Simulation summary

According to r2SCAN, Ho2Ni2Pb [Cmmm] has a shear modulus μ of 31 GPa and a Young's modulus E of 82 GPa.

At the r2SCAN level, Li2MgSiTe2Se2 [Pc] shows an atomic volume of 27.1 Å³/atom.

At the r2SCAN level, a neutral Mg monovacancy in MgBeS2 [Pna21] (Mg-rich) shows a formation enthalpy of 6.22 eV.

At the r2SCAN level, a (100)-oriented Ga2AlP3 surface [Cmc21] shows a specific surface energy of 0.78 J/m².

At the r2SCAN level, K4CuCl5 [P2/c] shows a volumetric mass density of 2.16 g/cm³, an energy relative to the most stable decomposition products of 25 meV/atom and a cohesive energy of 3.27 eV per atom.

At the r2SCAN level, AcPt3 [Pm-3m] shows an atomic volume of 19.9 Å³/atom.

At the r2SCAN+rVV10 level, a (20-1)-oriented PaOI3 surface [C2/m] shows an ionization energy of 6.37 eV.

According to G0W0 with spin-orbit coupling, CdIn4As4S [R3m] has a theoretical band gap of 0.28 eV.

According to r2SCAN+rVV10, Gd3NTe3 [P21/c] has a bulk elastic modulus of 52 GPa.

According to r2SCAN, Na3LiMo6Se8 [P1] has a bulk elastic modulus of 48 GPa.

At the HSE06 level, CdTe shows a theoretical band gap of 1.52 eV. Experimentally, it has a band gap of 1.5 eV (zinc blende).

According to r2SCAN+rVV10, PdSnTe3 [Pnma] has an E_form of -0.26 eV per atom.